DFT results

When WF6 on hydroxylated α-Al2O3(1-102) (4.1 terminal OH, 4.1 bridging OH per nm²) (non-dissociative adsorption, θ = 0.82 nm⁻²) is calculated with HSE06-D3//r²SCAN+rVV10 (remark: not checked against measurements; a bond of the surface opens), the adsorption energy, negative when adsorption is favourable is -2.57 eV.
When MoO2Br2 adsorbed on Si-terminated Mo3Si(110) precovered with 11.8 O per nm² (cell cross-section 1.35 nm^2) is calculated with rev-vdW-DF2 (remark: this method missed its lab check on clean surfaces; the surface itself rearranges; the layer rearranges into a higher form than its reference, and a lower one may exist; the layer has a lower arrangement that the search missed), the surface binding energy of the adsorbate, Eb (negative if bound) is -2.17 eV.